{"compound": "amorphous InGaZnO4", "system": "O atom (bonded to 1 Ga and 2 Zn; to 1 In, 1 Ga and 2 Zn without the defect; 3.03 Å from the defect) at interstitial H (charge -1; as H on metal; nearest metals Zn at 1.7 Å, Zn at 1.7 Å, Ga at 2.2 Å, In at 2.8 Å and In at 3.0 Å)", "method": "HSE06 on r²SCAN geometries", "remark": "such values missed their lab check; a learned potential made the glass; usually not the lowest form at this charge; the sign means little, as η is near 1", "C_Q(¹⁷O) [MHz]": 3.52}